Simulation summary

2H-MoS2 (P63/mmc) with Sn on 4.17% of the Mo sites (7.7×10²⁰ cm⁻³) (bulk layered crystal, periodic array of neutral dopants, at the undoped r2SCAN+rVV10 lattice, site symmetry mm2, no spin-orbit coupling) was studied in HSE06 on r2SCAN+rVV10 geometries (remark: not checked against measurements; another form is close in energy, and other methods may prefer it; one dopant per cell can't show mixed charge states), where its number of free carriers per dopant in the host's bands equals 0.00.

Within rev-vdW-DF2 on r2SCAN+rVV10 geometries, the reaction Zr-O + H2 → Zr-H + H-O of one molecule with one Zr-O bond in Zr₂Al₂O₇ in the amorphous state (at one 2.12 Å bond picked for a low transition state, with the attacked Zr bonded to 6 O, and the leaving O to 2 Al and 1 Zr at angles of 108° and 130° to the bond) (remark: not checked against measurements; a learned potential made the glass; the search is unsure in glasses with a metal) is found to have an energy of the molecule beside the bond before it reacts (relative to the free gas and the empty glass) of 0.46 eV.

The reaction SH* → S* + H* (decomposition of an adsorbed fragment; the group's H moves to a surface Ge atom that is two bonds from its site, and its S atom bonds to a surface Ge atom that is bonded to its site) at the two atoms of one dimer (Ge-SH and Ge-H) on otherwise uncovered germanium (001) surface with 2×1 periodicity (2.56 nm² cell) was studied in rev-vdW-DF2//r2SCAN+rVV10 (remark: not checked against measurements), where its reaction energy equals -0.01 eV.

Within r²SCAN, a Ga atom (with a share of the trapped electrons; neighbours O at 1.86, 1.90 and 1.96 Å; nearest metal Ga at 2.62 Å; 1.41 Å from the defect) at an O vacancy (charge 0; the missing O was bonded to 1 In and 2 Ga; nearest metals Ga at 1.3 Å, Ga at 1.4 Å, In at 2.6 Å, Ga at 3.3 Å and In at 3.7 Å) in amorphous indium gallium oxide with an atomic In:Ga ratio of 1:5 (remark: a learned potential made the glass) is found to have a gain of s electrons in the atom's sphere (relative to the same atom without the defect) of 0.09.

Within transition-state theory on PBEsol with r2SCAN+rVV10's prefactor, an isolated Mn adatom on Ru(0001) under 1.5% biaxial compressive strain (remark: not checked against measurements) is found to have a rate per path of hopping in the easiest direction (25 °C) of 1.7e+09 s⁻¹, a rate per path of hopping in the easiest direction (100 °C) of 7.1e+09 s⁻¹, a rate per path of hopping in the easiest direction (250 °C) of 3.6e+10 s⁻¹ and a rate per path of hopping in the easiest direction (400 °C) of 9e+10 s⁻¹.

The etch step (*O)3Si(OH) + HF(g) + NH3(g) → (*O)3SiF + H2O(g) + NH3(g) (HF replacing OH, with NH3 as the proton's relay) on a-SiO₂ with 2.1 OSiMe3/nm² and 2.1 OH/nm² (at the Si that starts bonded to O at 1.60, O at 1.61, O at 1.62 and O at 1.65 Å, whose 1.62 Å bond breaks, 1.45 nm² cell) was studied in RPBE//r2SCAN+rVV10 (remark: r2SCAN+rVV10 missed its lab check on barriers; a proton is already shared or passed in the adsorbed state; one patch of a glass that a learned potential made; one site of one small amorphous model), where its activation barrier (from the adsorbed state) equals 1.02 eV and its overall barrier (largest rise from any state to a later one, desorption included) equals 1.02 eV.

O bound to the Ti vacancy in TiC in No. 225 (O next to 5 Ti and 2 C, host C displaced off the lattice sites, including the vacancy's formation, O taken from H2O with release of H2, removed Ti referred to the pure element) was studied in RPBE on rescaled r2SCAN geometries (remark: not checked against measurements), where its solution energy (without zero-point energy) equals 3.56 eV and its solution energy (with zero-point energy from r2SCAN) equals 3.35 eV.

The B_C-P_C complex in 4H-SiC (4H polytype, charge 0, on the C site with 4 Si at 1.89 Å and the C site with 4 Si at 1.88 to 1.90 Å) was studied in r²SCAN, where its Bader charge of Si (one atom 1.3 Å from the defect's centre) equals 2.49 e, its Bader charge of Si (mean over 2 atoms 2.5 Å from the defect's centre) equals 2.56 e, its Bader charge of Si (mean over 2 atoms 2.6 Å from the defect's centre) equals 2.68 e, its Bader charge of Si (one atom 3.3 Å from the defect's centre) equals 2.57 e, its Bader charge of C (one atom 3.5 Å from the defect's centre) equals -2.74 e and its Bader charge of Si (one atom 3.5 Å from the defect's centre) equals 2.66 e.

The etch step (*N)SiF3 + HF(g) + HF(g) → *NH + HF(g) + SiF4(g) (HF breaking the last Si-N back bond, with a second HF as the proton's relay; once the site has reacted with 2 HF) on a-Si₃N₄ (4.3 F nm⁻², 4.3 NH nm⁻²) (at the Si that starts bonded to F at 1.57, F at 1.57, F at 1.58 and N at 1.68 Å, whose 1.68 Å bond breaks, 1.16 nm² cell) was studied in HSE06-D3(BJ)//r2SCAN+rVV10 (remark: r2SCAN+rVV10 missed its lab check on barriers; a higher saddle may lie on the way; a proton is already shared or passed in the adsorbed state; its edge-sharing tetrahedra may be unusually reactive; one patch of a glass that a learned potential made; one site of one small amorphous model; the reference surface relaxed to a lower form; the surface is metastable, as it has a lower form), where its activation barrier (from the adsorbed state) equals 1.48 eV.

A surface Al atom (bonded to 3 O, and to Cl of the adsorbate; 0.5 Å above the adsorbate-free surface's top heavy atom) beside the adsorbed product of the step BCl3 → BCl2* + Cl* on pristine (0001) facet of α-phase Al₂O₃ (coverage 0.73 per nm²) was studied in PBEsol ΔSCF on r2SCAN+rVV10 geometries (remark: its lab check passed, but had no case like this; its calibration, in a metal, may not carry over; the product may have lower forms), where its core-level Al 2p3/2 binding energy (from the vacuum level of the adsorbate-free surface, calibrated to one measured line) equals 77.97 eV.

A Zr atom (in C4H11N2Zr; bonded to 2 N and C, and to 2 O of the surface) of the adsorbed product of the step O-Zr(NMe2)3* → O-Zr(NMe2)(NMeCH2)* + HNMe2 (earlier: Zr(NMe2)4 binds at O-H and loses NMe2 as HNMe2) on OH-terminated m-ZrO₂(1̄11) (4.5 bridging OH nm⁻²) (coverage 0.75 per nm²) was studied in r2SCAN ΔSCF on r2SCAN+rVV10 geometries (remark: not checked against measurements; the product may have lower forms; less sure for a transition metal in a compound), where its core-level Zr 3d5/2 binding-energy shift (relative to Zr bonded to 4 N in gaseous Zr(NMe2)4) equals -0.21 eV, its initial-state part of the Zr 3d5/2 shift (relative to Zr bonded to 4 N in gaseous Zr(NMe2)4) equals 0.66 eV and its final-state (screening) part of the Zr 3d5/2 shift (relative to Zr bonded to 4 N in gaseous Zr(NMe2)4) equals -0.87 eV.

Na_i at the undissociated 60° dislocation core in Si in No. 227 (Burgers vector 1/2⟨110⟩, line along ⟨110⟩, glide plane (111), core structure: glide set, with a 5/7 ring and its core atoms paired along the line, one defect per 15.4 Å of line) was studied in r²SCAN, where its distance from Na to its nearest atom (in the bulk, charge +1) equals 2.51 Å and its Löwdin charge of Na (in the bulk, charge +1) equals 0.76 e.

An In atom (bonded to 6 O; 2.78 Å from the defect) at interstitial H (charge +1; as a hydroxyl; nearest metals Ga at 2.5 Å, In at 2.6 Å, In at 2.6 Å, In at 2.8 Å and Zn at 3.2 Å) in amorphous indium gallium zinc oxide with an atomic ratio of In:Ga:Zn = 2:3:1 was studied in HSE06 on r2SCAN geometries (remark: such values missed their lab check, which had only other elements; a learned potential made the glass; includes a lasting rearrangement of the glass; the sign means little, as η is near 1), where its quadrupole coupling C_Q of ¹¹⁵In equals -222 MHz.

[Ce(H₂PO₂)(H₂O)₇]²⁺ in aqueous solution (dodecahedral, doublet, ligand bound by 1 O; ligand, in any protonation state: hypophosphite) was studied in ωB97M-V/SMD//B3LYP-D4 with no outer waters, where its Wiberg bond order from Ce to the ligand's O equals 0.49, its lowest Wiberg bond order from Ce to water equals 0.28 and its highest Wiberg bond order from Ce to water equals 0.31.

Within GGA-PBEsol, a monolayer of SnS-type Si₂SeTe whose upper sublayer holds Si and Se and whose lower sublayer holds Si and Te (in a form that is relaxed from a start with the two planes slid opposite ways, and the metals close together between the chalcogens, on the polar form's lattice) (remark: not checked against measurements; the gap closes away from the polar form, so it's sensitive to the k-mesh; the gap closes, so it's sensitive to the k-mesh) is found to have an energy relative to the polar form of -635.74 meV per 4-atom cell.

The reaction Si-C + CH3OH → Si-OCH3 + H-C of one molecule with one Si-C bond in carbon-bridged OSG (SiCOH) with bridging CH₂:O = 1:3 (model Si₃₂C₁₆O₄₈H₃₂) (at one 1.88 Å bond picked as typical, with the attacked Si bonded to 2 O and 2 C, and the leaving C to 2 H and 2 Si at angles of 107°, 108° and 118° to the bond) was studied in r2SCAN+rVV10 (remark: this method missed its lab check on reaction energies; the glass is a bond-switching model), where its free energy of reaction (each gas at 1 bar, 25 °C) equals 0.09 eV, its free energy of reaction (each gas at 1 bar, 400 °C) equals 0.76 eV and its free energy of reaction (each gas at 1 bar, 900 °C) equals 1.62 eV.

An O atom (bonded to 1 Ga and 2 Zn; 3.02 Å from the defect) at interstitial H (charge +1; as a hydroxyl; nearest metals Zn at 2.4 Å, Zn at 2.4 Å, Zn at 2.6 Å, Ga at 2.7 Å and Zn at 2.7 Å) in amorphous gallium zinc oxide with an atomic Ga:Zn ratio of 1:1 was studied in LAK on r2SCAN geometries (remark: such values missed their lab check; a learned potential made the glass; includes a lasting rearrangement of the glass), where its quadrupole coupling C_Q of ¹⁷O equals 4.63 MHz.

Within HSE, the Ag_Zn defect in ZnO (in its lowest form at each charge) (remark: a doubtful electronic state; not checked against measurements) is found to have a change in formation energy at a hydrostatic volume change of -1.5% (charge 0) of 97 meV, a change in formation energy at a hydrostatic volume change of +1.5% (charge 0) of -95 meV, a change in formation energy at +2% biaxial strain in the (001) plane (charge 0) of -230 meV and a change in formation energy at -1% strain under uniaxial stress along [100] in the most favourable orientation (charge 0) of 22 meV.

a free-standing (100) slab of polar orthorhombic (Pca21) ZrO₂ with 6 cation layers (polar axis c, 1×2 cell, bare, doped with 2 Sm for Zr and 1 O vacancy per 51 Å² cell, dopants in the outermost cation layer) was studied in r2SCAN+rVV10 (remark: not checked against measurements; the doped film is only metastable), where its mean effective coordination number of Sm equals 4.65, its mean bond length of Sm equals 2.273 Å, its mean Bader charge of Sm equals 2.10 e, its shortest distance from Sm to Sm equals 3.84 Å, its shortest distance from Sm to O vacancy equals 2.35 Å and its mean change in the bond vectors far from the dopants equals 0.02 Å.

Y on Al's site in RuAl in Pm-3m (rich limits set by the pure elements or spontaneous vacancies, ignoring other compounds) was studied in optB86b-vdW on r2SCAN geometries (remark: not checked against measurements), where its solution energy (Ru-rich, Y from bulk Y) equals 0.44 eV and its solution energy (Al-rich, Y from bulk Y) equals 1.70 eV.

Within r²SCAN, a freestanding 1.27-nm-thick (101̄0)-oriented thin film of Ti in No. 194 (10 atomic layers, both faces Ti-terminated and cut 0.85 Å above the next layer, 300 K, current along [1-210], by projection on atomic spheres) (remark: magnetic here, unlike the bulk, perhaps spuriously; functionals differ widely on its moments) is found to have a share of the ballistic conductance (layer 1 from the top) of 14.0 %, a share of the ballistic conductance (layer 2 from the top) of 10.9 %, a share of the ballistic conductance (layer 3 from the top) of 8.1 %, a share of the ballistic conductance (layer 4 from the top) of 8.6 % and a share of the ballistic conductance (layer 5 from the top) of 8.4 %.

Within LDA, perovskite BaTiO₃:La,N (1 La_Ba + 1 N_O per 8 f.u.) (lowest arrangement found, stress-free, space group Cm, pseudocubic axes a ≤ b ≤ c) (remark: not checked against measurements; includes local shifts around the defects) is found to have a mean polar displacement of Ti along a of 0.050 Å, a mean polar displacement of Ti along b of 0.050 Å and a mean polar displacement of Ti along c of 0.087 Å.

An In atom (with a share of the trapped electrons; neighbours O at 2.13, 2.14, 2.24 and 2.35 Å; nearest metal In at 2.79 Å; 2.84 Å from the defect) at interstitial H (charge -1; as a hydroxyl; nearest metals Ga at 2.6 Å, In at 2.7 Å, In at 2.9 Å, In at 2.9 Å and Ga at 2.9 Å) in amorphous indium gallium oxide with an atomic In:Ga ratio of 1:1 was studied in LAK on r2SCAN geometries (remark: such values missed their lab check, which had only other elements; a learned potential made the glass; metals trap two of the electrons, and in HSE06 such forms are almost never as stable as charge +1), where its quadrupole coupling C_Q of ¹¹⁵In equals -263 MHz and its field-gradient asymmetry η equals 0.46.

Within PBE0-D3(BJ)/SMD//B3LYP-D4, silicon nitride Si-N scission by OH⁻ with N(CH₃)₄⁺ (aqueous, cluster model Si(NH₂)(OH)₂-N(SiH₃)₂) (3 further explicit waters, etchant at 1 mol/L, its parts already together, associative path) (remark: this method missed its lab check; in ωB97M-V/SMD it lies below a neighboring minimum, so is no barrier from that side) is found to have a Gibbs energy of the third transition state relative to the separated reactants (H transfer, 25 °C) of 0.5 kJ/mol.

a near-interface O vacancy in the nitrided SiO₂/4H-SiC system on the polar (0001) and (000-1) faces (0.4 Å into the amorphous SiO2 from interface 1, the Si face, (0001), of 4H-SiC against nitrided SiO2, total charge 0, reaction: Si-Si + NH3 → Si-NH2 + H-Si) was studied in RPBE + transition-state theory with a kT/h prefactor (remark: one path at one site in one model; an end point may not be fully relaxed; may include a change elsewhere in the stack; not checked against measurements), where its log10 of the zero-point-corrected reverse rate per second (at 125 °C) equals -1.1 and its log10 of the zero-point-corrected reverse rate per second (at 400 °C) equals 4.8.

A C atom (in C5CrO5; bonded to O and Cr; C-O 1.15 Å, C-Cr 1.84 Å) of the adsorbed product of the step Cr(CO)6 → Cr(CO)5* + CO on hydroxylated monoclinic HfO₂(1̄11) surface (2.3 terminal OH/nm², 2.3 bridging OH/nm²) (coverage 0.76 per nm²) was studied in r2SCAN+rVV10 (remark: the product may have lower forms), where its height above the adsorbate-free surface's top heavy atom equals 3.5 Å.

Within TASK on r2SCAN+rVV10 geometries, R3m γ-InSe with 6.25% As_Se (As concentration 1.1×10²¹ cm⁻³) (bulk layered crystal, periodic array of neutral dopants, site beside 3 In (in its layer's lower half, along z), at the undoped r2SCAN+rVV10 lattice, site symmetry 3m, no spin-orbit coupling) (remark: not checked against measurements; another form is close in energy, and other methods may prefer it) is found to have a shift of the valence band edge on doping (aligned at the host's cores) of 0.262 eV, a spectral weight kept by the valence band edge of 91 %, a share of the valence band edge on As of 9.7 %, a shift of the conduction band edge on doping (aligned at the host's cores) of 0.078 eV, a spectral weight kept by the conduction band edge of 93 % and a share of the conduction band edge on As of 1.4 %.

Within HSE, the C_N-O_N complex in hexagonal BN (at the measured lattice, charge +1, spin 1/2, about Cs symmetry, nucleus: O with 3 B at 1.47 to 1.50 Å, part of the defect, 2.54 Å from the atom with the most spin) is found to have a principal ¹⁷O hyperfine value (smallest in size) of 0.92 MHz, a principal ¹⁷O hyperfine value (middle in size) of -1.79 MHz, a principal ¹⁷O hyperfine value (largest in size) of 1.89 MHz and a core-polarization part of the isotropic ¹⁷O hyperfine coupling of 0.93 MHz.

an interfacial In dangling bond backed by two P and one O, with F added, in HfO₂ on In-terminated InP(001) (1.0 Å into the InP from interface 2, the lower cation-terminated (001) face of InP against HfO2) was studied in HISS (remark: one site in one model; the site was built around H, so may be tight; a lower structure may be missing; not checked against measurements), where its binding energy (positive if bound) relative to a free F atom (Fermi level at the CBM of InP) equals 4.63 eV.

The Si_Al-Zn_Al complex in AlN (charge +1, C1 symmetry, atom: the defect's Si, with 4 N as neighbours) was studied in HSE06 at r2SCAN's lattice, where its single-atom (Einstein) wavenumber (stiffest axis, with all other atoms held) equals 582 cm-1.

Within r²SCAN, an O atom (bonded to 2 Ga and 1 Zn; 3.01 Å from the defect) at interstitial H (charge -1; as H on metal; nearest metals Ga at 1.6 Å, Ga at 2.5 Å, Zn at 2.6 Å, Ga at 2.9 Å and Ga at 3.1 Å) in amorphous Ga-Zn oxide (Ga:Zn = 2:1) (remark: not checked against measurements; a learned potential made the glass; usually not the lowest form at this charge; without the cell's charged background, about 0.2 eV higher per unit of positive charge; with the core hole its sign may differ) is found to have an initial-state O 1s binding-energy shift (relative to its element's mean in the defect-free film) of 0.20 eV and an initial-state O 1s binding-energy shift (relative to the same atom without the defect) of -0.07 eV.

near-interface Si dangling bond (back-bonds: 2 Si, 1 O) + Cl, HfO₂/SiO₂/Si(001) (0.5 Å into the Si from interface 4, the lower (001) face of Si against SiO2) was studied in r²SCAN (remark: one site in one model; the site was built around H, so may be tight; a lower structure may be missing; not checked against measurements), where its binding energy (positive if bound) relative to a free Cl atom (charge 0 before and after) equals 4.48 eV, its binding energy (positive if bound) relative to a free Cl atom (Fermi level at the VBM of Si) equals 4.48 eV, its binding energy (positive if bound) relative to a free Cl atom (Fermi level at mid-gap of Si) equals 4.48 eV and its binding energy (positive if bound) relative to a free Cl atom (Fermi level at the CBM of Si) equals 4.48 eV.